crystal, space group, system, functional, remark, result
Mo, "Im-3m, cubic", sulfur on a molybdenum site at a coherent twin boundary (CTB) on (112), r2SCAN, -, "QTAIM charge of S in the site adjacent to the fault plane -1.06 e; nearest-neighbor distance of S on the site nearest the fault plane 2.568 Å; Bader charge of S far from the fault -1.05 e; distance between S and its closest neighboring atom, far from the fault 2.573 Å; relaxation volume far from the fault -3.1 Å3"
amorphous InGaZnO_x (In/Ga/Zn molar ratio 3/1/2), -, "Zn atom (bonded to 4 O; 3.92 Å from the defect) at interstitial H (charge -1; as a hydroxyl; nearest metals In at 2.3 Å, In at 2.4 Å, In at 2.4 Å, In at 2.8 Å and In at 2.9 Å)", HSE06 on r2SCAN geometries, "such values missed their lab check; a learned potential made the glass; it may ionize in a larger cell; metals trap two of the electrons, and in HSE06 such forms are almost never as stable as charge +1", nuclear quadrupole coupling constant C_Q of ⁶⁷Zn -20.8 MHz
"OH-covered monoclinic HfO₂(-111) (2.3 terminal OH nm⁻², 2.3 bridging OH nm⁻²)", -, "band of the scissor of CH2 bonded to C and S (one mode per cell) at the reacting site after the step OH* + EtSH → SEt* + H2O, in-plane cell area of 1.3 nm²", PBEsol, such values missed their lab check in r2SCAN+rVV10; the product may have lower forms, vibrational frequency in the harmonic approximation 1397 1/cm
gas-phase reaction Zr(nPr)4 → Zr(nPr)3 + nPr, -, -, a collision-limit estimate on PBE0-D3(BJ), not checked against measurements, upper-limit estimate of log10(k∞ / s⁻¹) at T = 200 °C -11.0; upper-limit estimate of log10(k∞ / s⁻¹) at T = 300 °C -5.6; upper-limit estimate of log10(k∞ / s⁻¹) at T = 400 °C -1.7
gaseous BH3(PMe3), -, name: trihydrido(trimethylphosphine)boron, CCSD(T)//ωB97X-D3(BJ), not checked against measurements, vertical ionization energy 10.08 eV; adiabatic ionisation potential (AIP) 8.78 eV
non-crystalline Ga-Zn oxide of metal composition Ga:Zn = 1:2, -, "Zn atom (bonded to 4 O and 1 H; to 4 O without the defect; 2.23 Å from the defect) at interstitial H (charge -1; as H on metal; nearest metals Ga at 1.5 Å, Zn at 2.2 Å, Zn at 2.3 Å, Zn at 2.9 Å and Zn at 3.4 Å)", HSE06 on r2SCAN geometries, such values missed their lab check; a learned potential made the glass; usually not the lowest form at this charge, nuclear quadrupole coupling constant C_Q of ⁶⁷Zn -28.5 MHz
"Ru(0001), with a quarter layer of O in hcp hollows (2×2)", -, "C atom (in C6H18N3Si; bonded to 3 H and N; one of 6 alike) of reacted SiH(NMe2)3 (split into C6H18N3Si (on O) and H (on Ru)), coverage 0.99 per nm²", r2SCAN on r2SCAN+rVV10 geometries, other products may be lower; the hole is probably overscreened in this small cell, "Q_Bader of C (final state, incl. core-hole charge) -0.75 e; screening electrons gained by the adsorbate with the core hole (Bader count, which overstates charge transfer) 0.39"
"Si₃N₄ (amorphous, 4.3 NH₂ + 4.3 NH per nm²)", -, "surface N atom (bonded to H and Si, and to Hf of the adsorbate; 0.9 Å below the adsorbate-free surface's top heavy atom) beside the adsorbed product of the step N-H* + HfCl4 → N-HfCl3* + HCl, θ = 0.86 nm⁻²", r2SCAN+rVV10, "one small patch, and a learned potential made the glass; the surface is metastable, as it has a lower form; the product may have lower forms", internuclear distance of the nitrogen-hydrogen bond 1.01 Å; internuclear distance of the nitrogen-silicon bond 1.70 Å; r(N_surf–Hf_ads) 2.04 Å